DFT results

Task: estimate the rev-vdW-DF2 result for RuO adsorbed on Al-terminated RuAl(100).
Answer: nearest-neighbour Ru_ads–Al_surf distance 2.36 angstrom, shortest adsorbate-surface Ru-Ru bond length 2.89 angstrom, nearest-neighbour O_ads–Al_surf distance 1.91 angstrom and length of the Ru–O bond in the adsorbed state 2.00 angstrom